compound; system; method; isotropic hyperfine parameter A_iso of ¹⁴N [MHz]; nitrogen-14 anisotropic hyperfine parameter (A∥ − a)/2 [MHz]; ¹⁴N nuclear quadrupole coupling constant [MHz]; η_Q; Voronoi spin population of the atom [electrons]; l = 0 projected spin population in the atom's PAW sphere [electrons]
aluminum nitride; Li-on-Al substitution (Li(Al)), charge +1, spin 3/2, about C3v symmetry, nucleus: N with 3 Al at 1.87 Å and 1 Li at 2.01 Å, 3.28 Å from the atom with the most spin; HSE06; 5.11; 3.23; 1.24; 0.00; 0.236; 0.009